Calculated properties

transition-state theory on HSE06-D3(BJ)//r2SCAN+rVV10 with a ωB97M-V cluster correction gives the reaction F* + H* → HF(g) (recombinative desorption) at the two atoms of one dimer (Ge-F and Ge-H) on hydrogen-passivated (2×1) reconstruction of the germanium (001) surface, outside the reaction site (2.56 nm² slab cell) (remark: r2SCAN+rVV10 missed its lab check on barriers) a log10 of k in 1/s for the activated step at a temperature of 300 °C of -3.6, a log10 of k in 1/s for the activated step at a temperature of 400 °C of -1.1 and a log10 of k in 1/s for the activated step at a temperature of 500 °C of 0.7.

transition-state theory on HSE06-D3(BJ)//r2SCAN+rVV10 with a ωB97M-V cluster correction predicts that the etch step (*O)SiF3 + HCl(g) → *OH + SiClF3(g) (HCl breaking the last Si-O back bond; once the site has reacted with 2 HF) on α-cristobalite SiO2(101) at 4.9 NH2/nm² (periodic slab with a lateral area of 1.63 nm²) (remark: r2SCAN+rVV10 missed its lab check on barriers; a higher saddle may lie on the way; a proton is already shared or passed in the adsorbed state; the surface is metastable, as it has a lower form) has a log10(k/s⁻¹) for barrier crossing from the adsorbed state at 25 °C of -16.8, a log10(k/s⁻¹) for barrier crossing from the adsorbed state at 250 °C of -4.0 and a log10(k/s⁻¹) for barrier crossing from the adsorbed state at 600 °C of 2.8.

transition-state theory on r2SCAN+rVV10 predicts that the reaction O-H* + AlMe2Cl → O-AlMeCl* + CH4 (first ligand exchange) on monoclinic ZrO2(-111) ALD starting surface with 4.5 bridging hydroxyls (OH) per nm² (1.33 nm² slab cell) (remark: this method missed its lab check on barriers; a lower path may exist) has a log10(k/s⁻¹) from the adsorbed state at 100 °C of 4.2, a log10(k/s⁻¹) from the adsorbed state at 200 °C of 5.9, a log10(k/s⁻¹) from the adsorbed state at 300 °C of 7.0 and a log10(k/s⁻¹) from the adsorbed state at 400 °C of 7.8.

transition-state theory on rev-vdW-DF2//r2SCAN+rVV10 gives the reaction Ga(CH3)2* → GaCH3* + CH3* (decomposition of an adsorbed fragment; the group's CH3 moves to a surface Si atom that is three or more bonds from its site, and its Ga atom bonds to a surface Si atom that is two bonds from its site) at the two atoms of one dimer (Si-Ga(CH3)2 and Si-CH3) on otherwise unpassivated Si(001)-(2×1) (2.36 nm² slab cell) (remark: r2SCAN+rVV10 missed its lab check on barriers; a state with two lone dangling bonds may have a lower, spin-polarized form; the reference surface relaxed to a lower form) a log10 of k in 1/s for the activated step at a temperature of 400 °C of 10.8, a log10 of k in 1/s for the activated step at a temperature of 600 °C of 11.1, a log10 of k in 1/s for the activated step at a temperature of 800 °C of 11.3 and a log10 of k in 1/s for the activated step at a temperature of 1000 °C of 11.4.

transition-state theory on HSE06-D3(BJ)//r2SCAN+rVV10 predicts that the reaction O-H* + BCl3 → O-BCl2* + HCl (first ligand exchange) on chlorinated α-Al2O3(0001), with 5.1 terminal Cl and 5.1 bridging OH per nm² (1.37 nm² cell) (remark: r2SCAN+rVV10 missed its lab check on barriers) has a log10(k/s⁻¹) from the adsorbed state at 300 °C of -1.8 and a log10(k/s⁻¹) from the adsorbed state at 400 °C of 0.5.

transition-state theory on HSE06-D3(BJ)//r2SCAN+rVV10 gives the reaction AsH2C(CH3)3(g) + Cl* → AsHC(CH3)3* + HCl(g) (exchange with a surface group; the molecule's H atom bonds to the surface group's Cl atom, and the rest of the molecule stays on the surface) at a surface In atom at the trench's edge on otherwise clean InAs(001)-β2(2×4) (a neighbouring As bears H, 2.96 nm² cell) (remark: not checked against measurements; a lower path may exist; the products lie above the transition state; the saddle may be that of another motion) a log10(k/s⁻¹) from the adsorbed state at 400 °C of 3.4, a log10(k/s⁻¹) from the adsorbed state at 550 °C of 5.3 and a log10(k/s⁻¹) from the adsorbed state at 700 °C of 6.6.

transition-state theory on r2SCAN+rVV10 gives the ligand transfer F* + Hhfac → hfac* + HF, which hands hfac to the added Ga atom (originally bonded to 6 F) on GaF3(01-12) with one added GaF3 unit (2.01 nm² cell) (remark: this method missed its lab check on barriers; a bond has opened before the start, over an unknown barrier; a lower path may exist; a surface atom is also pulled from its site; the barrier may be largely the molecule's release from another site) a log10(k/s⁻¹) from the adsorbed state at 150 °C of 3.2, a log10(k/s⁻¹) from the adsorbed state at 250 °C of 5.3 and a log10(k/s⁻¹) from the adsorbed state at 350 °C of 6.6.

transition-state theory on HSE06-D3(BJ)//r2SCAN+rVV10 with a ωB97M-V cluster correction predicts that the etch step (*N)2SiF2 + HF(g) → (*N)SiF3 + *NH (HF breaking the Si-N back bond; once the site has reacted with 1 HF) on amorphous Si3N4 with NH2 and NH surface densities of 4.3 and 4.3 nm⁻² (cleavage of the 1.73 Å bond of the Si initially coordinated by F at 1.59 and 1.61 Å and N at 1.73 and 1.75 Å, cell area 1.16 nm²) (remark: r2SCAN+rVV10 missed its lab check on barriers; a proton is already shared or passed in the adsorbed state; its edge-sharing tetrahedra may be unusually reactive; one patch of a glass that a learned potential made; one site of one small amorphous model; the surface is metastable, as it has a lower form) has a log10(k/s⁻¹) for barrier crossing from the adsorbed state at 25 °C of -12.0, a log10(k/s⁻¹) for barrier crossing from the adsorbed state at 250 °C of -1.2 and a log10(k/s⁻¹) for barrier crossing from the adsorbed state at 600 °C of 4.5.